First-principles data

According to HSE06 at r2SCAN's lattice, the oxygen-selenium pair (O_i–Se_Si) in Si (q = +2, point group Cs) has an O–Si separation averaged over 2 neighbours of the defect's oxygen atom (64-site supercell, single-k-point sampling) of 1.610 Å.